First-principles data

In2Se3-tet on HfS3 by r²SCAN+rVV10 with HSE06 band edges (remark: this method failed a lab check: barrier for holes) → valence band step from the top layer to the bottom layer -1.060 eV
Ti3SiC2 on AlGaAs2(110) by r²SCAN with HSE06 band edges (remark: this method failed a lab check: a barrier's change between two contacts on one III–V crystal; this method failed a lab check: a barrier's change between two nitrides or other such compounds on Si or Ge) → Schottky barrier to the conduction band 0.69 eV, Schottky barrier to the valence band 1.05 eV